We ran DD-r2SCANH on ZnGaSiN3 (Cc) and found that its strong-absorption edge at α = 10 × 10⁴ cm⁻¹ is 5.927 eV, its R(589 nm) is 12.67 %, its refractive index n (λ = 589 nm) is 2.106, its extinction coefficient at 589 nm is 0.000, its refractive index n (λ = 193 nm) is 2.609 and its extinction coefficient at 193 nm is 0.202. When Ba₃ZnSe₄ (R-3c) (+1.6% uniaxial strain along [0001]) is calculated with hybrid DFT (HSE06), the strong-absorption edge at α = 10 × 10⁴ cm⁻¹ is 3.545 eV, the R(589 nm) is 16.38 %, the refractive index n (λ = 589 nm) is 2.360, the extinction coefficient at 589 nm is 0.000, the refractive index n (λ = 193 nm) is 2.363 and the extinction coefficient at 193 nm is 1.857.